Crystal; Symmetry; Method; ΔH_f [eV per atom]
Ba4Gd2Co2O11; C2, No. 5; DFT-r2SCAN; -2.63